Calculated properties

Calculations on a surface Hf atom (bonded to 5 F and 3 O; 2.0 Å below the adsorbate-free surface's top heavy atom) beside intact adsorbed acetylacetone (enol) on fluorinated m-HfO₂(-111) at a coverage of 18.3 F atoms nm⁻² (at a coverage of 0.76/nm²) with PBEsol ΔSCF on r2SCAN+rVV10 geometries (remark: its lab check passed, but had no case like this; the surface is metastable, as it has a lower form; its calibration, in a metal, may not carry over; a bond of the surface opens; less sure for a transition metal in a compound) yield a Hf 4f7/2 binding energy (referenced to the vacuum level of the adsorbate-free surface, calibrated to one measured line) of 24.15 eV.
With r2SCAN ΔSCF on r2SCAN+rVV10 geometries, we obtain for a Hf atom (in C12H14Hf; bonded to 10 C, and to 2 O of the surface) of the adsorbed product of the step O-H* + O-Hf(MeCp)2(OMe)* → (O)2Hf(MeCp)2* + MeOH (earlier: Hf(MeCp)2Me(OMe) binds at O-H and loses Me as CH4) on a-SiO₂ with OH coverage of 4.1 nm⁻² (at a coverage of 0.69/nm²) (remark: its lab check passed, but had no case like this; one small patch, and a learned potential made the glass; the surface is metastable, as it has a lower form; its calibration, in a metal, may not carry over; the product may have lower forms; less sure for a transition metal in a compound) a Hf 4f7/2 binding energy (referenced to the vacuum level of the adsorbate-free surface, calibrated to one measured line) of 21.97 eV.